DFT results

formula & case & functional & remark & k$_r$,H/k$_r$,D at 125 °C & k$_r$,H/k$_r$,D at 400 °C \\
\hline
Ge-centred dangling bond with Si₂Ge back-bonds near the SiO$_2$/Si$_{0.5}$Ge$_{0.5}$(001) interface with Si$_{0.5}$Ge$_{0.5}$ at its own relaxed lattice constant & 0.5 Å into the Si0.5Ge0.5 from interface 2, total charge 0, reaction: Ge-H + H2O → Ge-OH + H2 & r2SCAN + harmonic transition-state theory & one path at one site in one model; the products have a lower arrangement; only H's modes are counted; no tunnelling; not checked against measurements & 2.5 & 2.2 \\
Ge-centred dangling bond with Si₂Ge back-bonds near the SiO$_2$/Si$_{0.25}$Ge$_{0.75}$(001) interface with Si$_{0.25}$Ge$_{0.75}$ at its own relaxed lattice constant & 0.9 Å into the Si0.25Ge0.75 from interface 1, total charge 0, reaction: Ge-H + H′2 → Ge-H′ + HH′ & r2SCAN + harmonic transition-state theory & one path at one site in one model; the products have a lower arrangement; only H's modes are counted; no tunnelling; the same calculation in HSE06 missed its lab check & 3.9 & 2.7 \\